Computed values

One impact of a neutral 25 eV Ar atom on Si(100)-(2×1), with one H on each dimer atom, after adding 5.1 HF per nm² (incident along the normal, on a line that passes 1.55 Å from F 0.4 Å above the top and 1.44 Å from Si 0.5 Å below the top, slab at 0 K, depths below the host's highest atom, negative above it) was studied in r2SCAN molecular dynamics (remark: one trajectory, not a mean), where its projectile depth in the 1.2 fs snapshot equals -3.22 Å, its projectile depth in the 7.1 fs snapshot equals -2.58 Å, its projectile depth in the 13 fs snapshot equals -1.93 Å, its projectile depth in the 19 fs snapshot equals -1.30 Å, its projectile depth in the 21.5 fs snapshot equals -1.06 Å and its projectile depth in the 25.4 fs snapshot equals -0.70 Å.